Calculated properties

Within LDA+U, AmCl3 [P63/m, #176] is found to have a magnetization M of 1.50 Bohr magnetons per atom.

The (1 0 0) face of ScAgTe2 [P-421m, #113] (13.4 Å slab) was studied in DFT (PBEsol), where its E_surf equals 0.53 J/m^2.

Within r2SCAN+SOC, Ca substituting for Mo in γ-MoC [P-6m2] (1 in 18) is found to have a ΔE_sub of 5.12 eV.

The (1 1 0) face of Ca5Ag4Zn [P4/mmm, #123] (10.3 Å slab) was studied in optB88-vdW (remark: doubtful: it includes the strain energy of another functional's geometry), where its E_surf equals 0.75 J/m^2.